DFT results

According to r2SCAN meta-GGA, the vanadium cobalt germanide VCoGe (P4/nmm, No. 129) has a density of states within about 0.2 eV of the Fermi energy of 0.278 states/eV per atom. At the M06-SX level, 2H-barium nickel trioxide ((0001) biaxial strain, ε∥ = +2%, ε⊥ = 0) shows a theoretical band gap of 3.8 eV. At the PET-OMat-S (machine-learned potential) level, Cd2Pb3S3Se2 (R-3m, No. 166) shows a formation energy of -0.5 eV atom⁻¹. According to MACE-MPA-0 (machine-learned potential), the cerium copper hafnium nitride CeCuHf2N4 (Cmcm, No. 63) (ε_biax = +0.8% in the (001) plane) has a mean atomic volume of 12 Å3/atom. At the r2SCAN+D3(BJ) level, Be2Cl3I (Cm, No. 8) (remark: doubtful) shows a directional harmonic mean hole mass ⟨1/mh*⟩⁻¹ of 3.879 mₑ. At the DFT-LDA level, Ca4Fe4P4CN3 (I4mm) shows a density of states within about 0.4 eV of the Fermi energy of 0.436 states/eV per atom. According to DFT-LDA, C16H8N2 (P-1, No. 2) (at 3 GPa) has a theoretical band gap of 1.1 eV. At the GFN1-xTB (tight binding) level, In5GaP5As (Pmm2, No. 25) shows a mean atomic volume of 26 Å3/atom. At the MACE-MPA-0 (machine-learned potential) level, In7P3As3Sb (Imm2) (+1.12% shear strain between [100] and [001]) shows an elastic strain energy of 0.355 meV per atom and a shearing stress of 0.349 GPa. At the GGA-PBEsol level, Mg12Zn2In3Ga intermetallic (P-6, No. 174) (ε_biax = +1% in the (10-10) plane) shows a density of states within about 0.4 eV of the Fermi energy of 0.394 states/eV per atom, an elastic strain energy of 1.314 meV per atom and an average of the two in-plane principal stresses (tension taken as positive) of 0.863 GPa. At the PET-OMat-S (machine-learned potential) level, Nb3W4Mo intermetallic (I4/mmm, No. 139) (I4/mmm-type order, 50% pairs of dissimilar atoms) shows an incompressibility of 240 GPa. At the GGA-PBEsol level, chalcopyrite cadmium silicon diphosphide (ε_biax = +1.5% in the (001) plane) shows a directional harmonic mean hole mass ⟨1/mh*⟩⁻¹ of 0.255 mₑ, an elastic strain energy of 2.772 meV per atom and an average of the two in-plane principal stresses (tension taken as positive) of 1.447 GPa. As measured, unstrained CdSiP2 (chalcopyrite, I-42d) has a hole mass of 0.7 m_e. At the GGA-PBEsol level, MnIr3 intermetallic (Pm-3m, No. 221) shows a net magnetic moment μ of 0.5 Bohr magnetons per atom. At the GGA-PBEsol level, the tin hafnium oxide Sn3HfO8 (C222, No. 21) (in the Sn3GeO8 lattice) shows an electron effective mass of 0.34 mₑ. According to PBEsol+DMFT, MgHf3Ir2NiIn2 (Amm2, No. 38) has a largest local d moment surviving at long times in the paramagnet of 0.035 Bohr magnetons, a max. instantaneous d moment of 0.931 Bohr magnetons and a mass enhancement m*/m of 1.034. According to HSE06 hybrid DFT, Co3CuAl3 (R3m) (+3% uniaxial strain along [0001]) has a density of states within about 0.2 eV of the Fermi energy of 0.334 states/eV per atom, a spin polarization near the Fermi level of -26.52 % and a maximum local spin moment of 2.091 Bohr magnetons.